DFT results

At the LDA level, NiCo2S4 (space group C2/m, No. 12) shows an average DOS within approximately ±0.2 eV of the Fermi level of 0.628 states/eV per atom.
According to PBE, La3Al (space group P63/mmc) (on the lattice of Ce3Al) has an average DOS within approximately ±0.2 eV of the Fermi level of 1.120 states/eV per atom.